First-principles data

zinc-blende GaAs (F-43m), Si on As's site next to Si on As's site, charge -1, spin 1/2, about C2v symmetry, nucleus: As with 4 Ga at 2.45 to 2.49 Å, 4.01 Å from the atom with the most spin, mean of 2 alike; HSE06 (remark: probably depends on the cell's size; the isotropic part lacks core polarization; in a test radical the isotropic part was over 25% off the all-electron value); ⁷⁵As principal hyperfine coupling constant of smallest magnitude -0.36 MHz; ⁷⁵As hyperfine principal component A_2 (ordered by magnitude) 0.72 MHz; ⁷⁵As A-tensor principal value A_3 (ordered by increasing magnitude) 59.1 MHz